DFT results

r2SCANh predicts that Ba2SrAs2 [P2_1/c] has a calculated least direct gap of 1.58 eV, a density of 4.10 g/cm³ and an energy above competing phases of 46 meV/atom.

r2SCAN+rVV10 gives AgAlI4 [P-42c] a density of 4.55 g/cm³, an energy above competing phases of -29 meV/atom and a cohesive energy of 2.73 eV/atom.

band alignment in G0W0 (on r2SCAN's bands) predicts that the (001) Cs3Li2AlAs2Te surface [Cmme] has an ionisation energy by G0W0 of 2.55 eV and an electron affinity by G0W0 at the most stable face of -0.24 eV.

DFT-r2SCAN predicts that Zn4Mo4O15(O2) [Cm] has a net magnetic moment of 0.00 μB per atom.

DFT-HSE06 predicts that PbSbF7 [P2_1] has a calculated least direct gap of 5.07 eV.

DFT-r2SCAN gives NiIrGe2 [P2_1/m] a bulk modulus of 168 GPa.

r2SCAN+rVV10 gives Sr2BeO3 [Cmce] a net magnetic moment of 0.00 μB per atom.

r2SCAN+rVV10 gives Li7Ga3C18 [P3m1] a mean surface energy of the equilibrium shape of 0.53 J/m², a share of the equilibrium shape on its main form of face of 85 %, a flatness of the equilibrium shape of 10.03, an elongation of the equilibrium shape of 1 and a sphericity of the equilibrium shape of 0.43.